Simulation summary

gas-phase reaction SnClF3 + HF → SnF4 + HCl by ωB97X-D3(BJ) => Sn-F distance (new bond in the first product) 1.88 Å, Sn-F Mayer bond order (new bond in the first product) 0.91, Hirshfeld charge on the Sn in the first product 0.98 e, H-Cl distance (new bond in the second product) 1.28 Å, H-Cl Mayer bond order (new bond in the second product) 0.99